r2SCAN-D4//ωB97X-D3(BJ) gives the gas-phase formation of SiH$_{2}$ClSiCl$_{3}$ and SiCl$_{4}$ from SiH$_{2}$Cl$_{2}$ and Si$_{2}$Cl$_{6}$ by silylation (remark: not checked against measurements) an activation enthalpy at 298 K (from separated reactants, singlet path) of 257.2 kJ/mol.

optB88-vdW//PBE0-D3(BJ) gives the gas-phase reaction Ta(CH3O)5 → Ta(CH3O)3(HCHO) + CH3OH (remark: the same calculation in ωB97M-V missed its lab check on main-group barriers; the saddle lies below the separated products) an activation enthalpy at 298 K (one step) of 178.7 kJ/mol.

r2SCAN-D4//PBE0-D3(BJ) gives the gas-phase reaction AlH2Br → AlH + HBr (remark: not checked against measurements; the saddle lies below the separated products) an activation enthalpy at 298 K (one step) of 263.6 kJ/mol.

PBE0-D3(BJ) predicts that the gas-phase reaction AlH3(NEtMe2) + NH3 → AlH2(NH2)(NEtMe2) + H2 (remark: not checked against measurements; the barrier from the reactants' complex may be much higher) has an activation enthalpy at 298 K (one step, from separated reactants) of 61.7 kJ/mol and an activation entropy at 298 K and 1 bar (one step, from separated reactants) of -152 J/(mol K).

ωB97M(2)//PBE0-D3(BJ) gives the gas-phase reaction GeH3(OEt) → GeH2 + EtOH (remark: not checked against measurements) an activation enthalpy at 298 K (one step) of 237.1 kJ/mol.

PW6B95-D3(BJ)//ωB97X-D3(BJ) gives the gas-phase reaction Si(CH3)3(OCH3) + Si(OH)(OSiH3)3 → Si(OH)(CH3)3 + Si(OCH3)(OSiH3)3 (second reactant: a molecular model of a lone silanol; surface modeled: silica) (remark: not checked against measurements; part of the path wasn't followed, so the barrier may be higher) an activation enthalpy at 298 K (from separated reactants, singlet path) of 60.9 kJ/mol.

PBE0-D3(BJ) gives the gas-phase reaction AsH2(CF3) → AsH + CHF3 (remark: not checked against measurements; the products need a change of spin) an activation enthalpy at 298 K (one step) of 247.1 kJ/mol and an activation entropy at 298 K and 1 bar (one step) of 6 J/(mol K).

ωB97M(2)//PBE0-D3(BJ) predicts that the gas-phase reaction GaH2I → GaH + HI (remark: not checked against measurements) has an activation enthalpy at 298 K (one step) of 208.7 kJ/mol.

r2SCAN-D4//PBE0-D3(BJ) predicts that the gas-phase reaction ZnCl(NEtMe) → ZnCl(NHMe) + C2H4 (remark: not checked against measurements) has an activation enthalpy at 298 K (one step) of 252.2 kJ/mol.

CCSD(T)//ωB97X-D3(BJ) predicts that the homogeneous gas reaction BBr$_{3}$ + SiH$_{3}$ → BBr$_{2}$ + SiH$_{3}$Br (abstraction route) (remark: the same calculation in ωB97M-V missed its lab check on activation energies; its basis overbinds saddles with such heavy atoms, so the barrier is probably too low) has an activation enthalpy at 298 K (from separated reactants, doublet path) of 30.6 kJ/mol.

PBE0-D3(BJ)//ωB97X-D3(BJ) predicts that the gas-phase abstraction NbF5 + SiCl3 → NbF4 + SiCl3F (remark: the same calculation in ωB97M-V missed its lab check on activation energies) has an activation enthalpy at 298 K (from separated reactants, doublet path) of 5.0 kJ/mol.

PW6B95-D3(BJ)//ωB97X-D3(BJ) gives the gas-phase reaction AlH(CH$_{3}$)$_{2}$ + HCOOH → Al(HCOO)(CH$_{3}$)$_{2}$ + H$_{2}$ (remark: the same calculation in ωB97M-V missed its lab check on activation energies; part of the path wasn't followed, so the barrier may be higher) an activation enthalpy at 298 K (from separated reactants, singlet path) of -109.3 kJ/mol.